Calculated properties

MACE-MPA-0 (machine-learned potential) gives CaYLuO₄ (No. 36) a modulus of rigidity (Hill average) of 48.20 GPa, a Young's modulus E in the Hill approximation of 127.9 GPa, a maximum zone-centre phonon frequency ω_max of the modelled cell of 594.6 cm-1, an energy relative to the composition-weighted average of CaLu₂O₄ and CaY₂O₄ in their Cmcm forms of 1.343 meV/atom, a ν (Hill average) of 0.327 and a polycrystalline P-wave velocity of 5.473 km/s.